Computed values

| compound | symmetry | case | functional | remark | result |
|---|---|---|---|---|---|
| Cu2Y2Ge | Cmmm | - | PBEsol | - | mean density of states in a window of roughly ±0.2 eV centred on EF 0.669 states/eV per atom |
| NbCo4Ti5 | P4/mmm | - | HSE06 | doubtful | mean density of states in a window of roughly ±0.2 eV centred on EF 0.366 states/eV per atom; spin polarization near the Fermi level 17.99 %; largest on-site spin moment 1.686 μB |
| Au2ScYSi2 | P3m1 | at 4 GPa | mBEEF | - | mean density of states in a window of roughly ±0.2 eV centred on EF 0.470 states/eV per atom |
| Nb5W4 | I4/mmm | -1% biaxial strain in the (001) plane | PBEsol | - | mean density of states in a window of roughly ±0.2 eV centred on EF 0.741 states/eV per atom; strain energy 4.863 meV/atom; average of the two in-plane principal stresses (tension taken as positive) -4.017 GPa |
| AgAu5Sb | P4/mmm | -4.5% biaxial strain in the (100) plane, other dimensions held | SCAN+rVV10 | - | mean density of states in a window of roughly ±0.2 eV centred on EF 0.391 states/eV per atom; strain energy 74.02 meV/atom; average of the two in-plane principal stresses (tension taken as positive) -15.39 GPa |
| BaAs3 | C2/m | +2% uniaxial strain along [001] | r2SCAN-L | - | mean density of states in a window of roughly ±0.2 eV centred on EF 0.066 states/eV per atom |
| IrSi2 | C2/m | on the lattice of IrGe2 | r²SCAN | - | mean density of states in a window of roughly ±0.2 eV centred on EF 0.325 states/eV per atom |
| Ni5Ge2Si3 | P2/m | at 4.5 GPa | r²SCAN | - | mean density of states in a window of roughly ±0.2 eV centred on EF 0.368 states/eV per atom |